First-principles data

Crystal, System, Functional, Remark, Highest-frequency Γ mode without LO–TO splitting [cm^-1]
cubic ReO₃, under uniaxial strain of -0.75% in the [110] direction, PBEsol, without LO-TO splitting, 728
B2 CoAl, -, BLYP, without LO-TO splitting, 292